DFT results

Li6 Te9 Ti4 (P$\bar{3}$m1, No. 164) / DFT (r2SCAN) (remark: the magnetic order is undecided) / maximum atomic magnetic moment μ$_{max}$ 1.00 μ_B / volume magnetization μ$_{0M}$ 0.09 T / energetic preference for ferromagnetism over the lowest-lying alternative ordering 2 meV per magnetic atom
Co2Pd2Zn3 (I4/mmm), double counting: fixed, bands: r2scan, kelvin: 600 / r2SCAN+DMFT at 600 K with a fixed double counting / proportion of states on the magnetic ions at the poorer edge of the DMFT band gap, defined as 0 if the gap is absent or set by a broad band 0.00 %